Calculated properties

* orthorhombic HgLiRbTe2 [Cmme, orthorhombic]: DFT (PBEsol) orientationally averaged effective hole mass (harmonic average) 1.312 m_0, Hill-averaged shear modulus G_H 6.03 GPa, Young's modulus (Voigt–Reuss–Hill average) 16.07 GPa, frequency of the highest optical mode at Γ in the computed cell 324.5 cm-1, Poisson's ratio from the Hill-averaged bulk and shear moduli 0.332, polycrystalline longitudinal sound velocity 2.095 km/s
* tetragonal Cu3Hf2Pd [P4mm, tetragonal]: r2SCAN meta-GGA ρ(300 K) 29.3 μΩ cm
* monoclinic BaCaSe4Sr2 [P2/m, monoclinic], [100] axis strained by -3%, remaining dimensions unchanged: PET-OMAD-S+D3(BJ) (machine-learned potential) min. optical phonon freq. at Γ (imag. as negative) 56.70 cm-1
* rhombohedral Al4BSb5 [R3m, rhombohedral]: optB86b-vdW density of states within about 0.2 eV of the Fermi energy 0.035 states/eV per atom
* L10 FeNi: HISS (remark: doubtful: the cell isn't fully relaxed) calculated band-gap energy 0.00 eV
* Hf3GeSn2 [P3m1], on the lattice of Pb3GeSn2: PET-OMAD-S (machine-learned potential) (remark: doubtful: a control may not isolate what it is meant to, or may not be quite as described) min. optical phonon freq. at Γ (imag. as negative) 10.45 cm-1
* trigonal Cd2MgO3 [P-3m1, trigonal], +1.5% biaxial (0001) strain at constant perpendicular cell length: HSE06 hybrid DFT calculated band-gap energy 1.93 eV
* hexagonal C2InMo4Zn [P-6m2, hexagonal]: HSE06 hybrid DFT calculated band-gap energy 0.00 eV